{"formula": "ordered Sn0.5Si1.5GeC", "sg": "Cmm2", "xc": "PW91", "N(E) within ~0.2 eV of EF [states/eV per atom]": 0.202}
{"formula": "N2 O1 Ti2 Zr1", "sg": "I4mm", "case": "+1.5% (100) biaxial strain", "xc": "r2SCAN meta-GGA", "N(E) within ~0.2 eV of EF [states/eV per atom]": 0.477, "strain energy Es [meV atom⁻¹]": 5.829, "mean biaxial stress (tension positive) [GPa]": 5.753}
{"formula": "O6 Sr2 Ta1 Ti1", "sg": "P4/mmm", "case": "uniaxial [100] strain of +3%", "xc": "PW91", "N(E) within ~0.2 eV of EF [states/eV per atom]": 0.230}
{"formula": "Al1 Au1 Ga1", "sg": "F-43m", "xc": "SCAN", "N(E) within ~0.2 eV of EF [states/eV per atom]": 0.278, "average Fermi velocity [10⁵ m/s]": 12.00}